Task: estimate the r2SCAN+rVV10 result for 1L-phosphorene in contact with RuAl(110) (remark: the sheet didn't stay whole).
Answer: unrelaxed work of separation 3.949 J/m², spacing 2.086 Å, work function of the contact 4.864 eV and change of vacuum level on adding the sheet -0.459 eV

Task: estimate the r2SCAN+rVV10 result for the I-42d CdGeAs2(110)/I-42d AgInSe2(110) heterointerface (remark: not checked against measurements).
Answer: valence offset (film less substrate) 0.36 eV and conduction offset (film less substrate) 0.13 eV

Task: estimate the r2SCAN+rVV10 result for Fd-3m Si(100) on I-42d MgSiAs2(001), fit 3.
Answer: work of separation 2.02 J/m², shortest distance across 2.37 Å and interface dipole 0.38 eV

Q: What does r²SCAN give for amorphous SiO2/largely crystalline HfO2 with a layer of Ho-Gd oxide containing 75% Ho and 25% Gd (remark: a learned potential made the glass)?
A: The threshold shift is -0.245 V, the added thickness is 2.518 Å and the energy per cation from its crystalline oxide is -0.081 eV.

Q: What does r2SCAN+rVV10 give for Fm-3m Co(100)/F-43m ZnSe(100) (remark: this method failed a lab check: work of separation)?
A: The work of separation is 1.90 J/m².

Task: estimate the r2SCAN with HSE06 band edges result for LaRu2 on Ga2AsP(001) (remark: this method failed its lab check).
Answer: electron barrier 0.96 eV and hole barrier 0.84 eV

Q: What does HSE06 + SOC give for the InAlAs (6.25% In)/Al0.125Ga0.875As0.8125P0.1875 heterojunction, pseudomorphic on GaP0.625Sb0.375(001)?
A: The electron barrier from the first layer into the second is -0.045 eV, the hole barrier from the first layer into the second is -0.426 eV, the theoretical first layer's gap is 1.974 eV and the theoretical second layer's gap is 1.502 eV.

Q: What does r2SCAN+rVV10 with HSE06 band edges give for the Pm-3n W(100)/P63/mmc BN(0001) interface (remark: this method failed a lab check: a barrier's change between two metals on one substrate)?
A: The electron barrier is 2.06 eV and the hole barrier is 3.45 eV.

Q: What does r2SCAN+rVV10 with HSE06 band edges give for R-3m Ba3V2O8(0001) on Pnma LaYO3(110)?
A: The valence offset (film less substrate) is -1.61 eV and the conduction offset (film less substrate) is -2.62 eV.

Q: What does r2SCAN+rVV10 give for F-43m ZnTe(110)/P42/mnm ZnF2(110)?
A: The work of separation is 0.31 J/m², the shortest distance across is 2.13 Å and the interface dipole is -0.40 eV.

Q: What does HSE06 + SOC give for Si/Si0.71875Ge0.28125 on Si(001)?
A: The electron barrier from the first layer into the second is 0.089 eV, the hole barrier from the first layer into the second is -0.297 eV, the theoretical first layer's gap is 1.123 eV and the theoretical second layer's gap is 0.915 eV.

Q: What does r2SCAN+rVV10 give for P6/mmm YGa2(0001)/F-43m InAs(111)A?
A: The shortest distance across is 2.66 Å and the interface dipole is -1.09 eV.

Q: What does r²SCAN give for crystalline Pt3Ni on a-HfO2, with 2 interfacial O atoms per nm² (remark: a learned potential made the glass)?
A: The work function of the parted electrode is 6.044 eV and the unrelaxed work of separation is 1.652 J/m².

Task: estimate the r²SCAN result for BeCu on an AlN(10-10) substrate.
Answer: interface energy 2.12 J/m²

Task: estimate the r2SCAN+rVV10 with HSE06 band edges result for the Cmcm CaSO4(100)/I-42d CuBSe2(101) heterointerface.
Answer: valence offset (film less substrate) -4.10 eV and conduction offset (film less substrate) 1.77 eV

Task: estimate the HSE06 + SOC result for the AlGaSb (50% Al)/InGaSb (12.5% In) heterojunction, pseudomorphic on Al0.5Ga0.5Sb(001).
Answer: electron barrier from the first layer into the second -0.494 eV, hole barrier from the first layer into the second -0.262 eV, theoretical first layer's gap 1.190 eV and theoretical second layer's gap 0.434 eV

Task: estimate the r2SCAN+rVV10 result for Fm-3m Ag(110)/F-43m ZnSe(110) (remark: this method failed a lab check: work of separation).
Answer: work of separation 0.83 J/m²

Task: estimate the r2SCAN+rVV10 with HSE06 band edges result for the Pm-3m CoAl(100)/R-3m LiCoO2(10-14) interface (remark: this method failed a lab check: a barrier's change between two metals on one substrate).
Answer: electron barrier 1.19 eV and hole barrier 3.07 eV

Task: estimate the r2SCAN+rVV10 result for Au(001) on NiGe(210).
Answer: work of separation 2.29 J/m², work of adhesion (at most twice the metal's surface energy) 2.29 J/m², contact angle 50 degrees and spacing 1.45 Å

Task: estimate the r2SCAN+rVV10 result for Cu3Au(111) on LaInO3(010) (orthorhombic perovskite structure).
Answer: spacing 1.74 Å

Task: estimate the r2SCAN+rVV10 with HSE06 band edges result for the Pn-3m SiC2N4(100)/P4/nmm BaHI(001) heterointerface.
Answer: valence offset (film less substrate) -1.12 eV and conduction offset (film less substrate) 0.95 eV

Task: estimate the r²SCAN result for germanium substituting for gallium at the Pt(001)/GaN(0001) interface (1.42×10¹⁴ cm⁻²) (remark: the reference site may not be converged; a lone dopant may differ; an idealized interface; this method failed its lab check on Si and Ge).
Answer: segregation energy (from the interior of GaN) -1.71 eV

Task: estimate the r2SCAN+rVV10 result for P63/mcm Ti5Si3(10-10)/Fm-3m GeTe(110) (remark: this method failed a lab check: work of separation).
Answer: work of separation 2.89 J/m²

Q: What does r2SCAN+rVV10 with HSE06 band edges give for the F-43m ZnTe(100)/F-43m CdSe(100) heterointerface, fit 3?
A: The valence offset (film less substrate) is 0.82 eV.
As measured, the interface of ZnTe with CdSe has a valence band offset of 0.64 eV (in size).

Task: estimate the r2SCAN+rVV10 with HSE06 band edges result for the P3121 Se(10-10)/Fd-3m C(111) heterointerface.
Answer: valence offset (film less substrate) 0.80 eV and conduction offset (film less substrate) -2.93 eV

Task: estimate the r2SCAN+rVV10 result for Cu(001) on SrO-ended SrTiO3(001) (remark: this method failed a lab check: a work of adhesion's change between two substrates).
Answer: work of separation 0.97 J/m², work of adhesion (at most twice the metal's surface energy) 0.97 J/m² and contact angle 121 degrees

Task: estimate the r2SCAN+rVV10 result for C2/m Pt3Si(10-1)/I-42d CuGaSe2(110) (remark: this method failed a lab check: work of separation).
Answer: work of separation 1.37 J/m²

Task: estimate the r2SCAN+rVV10 result for F-43m GaP(100)/P41212 SiO2(001).
Answer: shortest distance across 1.82 Å and interface dipole -1.89 eV

Q: What does r2SCAN+rVV10 give for Cd(0001) on ε-TaN-type TaN(10−11)?
A: The work of separation is 1.51 J/m², the work of adhesion (at most twice the metal's surface energy) is 0.92 J/m², the contact angle is 0 degrees and the spacing is 2.07 Å.

Task: estimate the r2SCAN+rVV10 result for C2/c BiO2(100)/F-43m BN(110).
Answer: work of separation 0.27 J/m², shortest distance across 3.00 Å and interface dipole 0.00 eV

Q: What does r2SCAN+rVV10 give for P-4m2 AlInP2(100) [zincblende (110)] on Fm-3m Rb2PbCl6(110)?
A: The work of separation is 1.35 J/m², the shortest distance across is 2.10 Å and the interface dipole is -0.47 eV.

Task: estimate the a dielectric-dependent hybrid + SOC result for the PbSnO3/CaZrO3 heterojunction, pseudomorphic on SrSn0.5Ti0.5O3(001).
Answer: hole barrier from the first layer into the second 0.824 eV, theoretical first layer's gap 3.190 eV and theoretical second layer's gap 6.181 eV